Calculated properties

* Al2 Nb1 Ni1(100) (space group I-4m2, #119), d_slab = 9.4 Å: PBEsol work function 4.2 eV
* BaSrPb6 (space group Fm-3m): PBEsol volume 31 Å³ per atom
* MoTe4Br (space group P-1): r2SCAN (remark: doubtful) hole mass (harmonic mean over directions) 0.856 m_e
* Br4 Cl2 Mg3, free-standing 2D crystal: PBEsol mean distance to the nearest neighbour 2.573 Å, height between the outermost atoms 3.060 Å, lattice constant a 6.487 Å, lattice constant b 11.23 Å, mean distance from Cl to its 3 nearest neighbours 2.509 Å, mean distance from Br to its 3 nearest neighbours 2.660 Å
* InGaPSb (space group R3m): MACE-MPA-0 (machine-learned potential) formation energy -0.1 eV per atom
* HfZrCN (space group R3m), P substituting for C, 1 in 7: PBE lattice constant a 3.305 Å, lattice constant c 16.18 Å, mean distance from the doped site to its 6 nearest neighbours 2.472 Å, change in volume per atom 3.086 %
* beta-Ge₃N₄, neutral native nitrogen interstitial, 28 atoms/cell: LDA theoretical widest gap near the Fermi level 0.737 eV, theoretical gap between filled and empty levels 0.184 eV
* O3 W1 (space group P4/nmm, #129): PBE formation energy -2.2 eV per atom [experimental value: O3 W1 (P21/c): formation enthalpy = -841 kJ/mol (298 K)]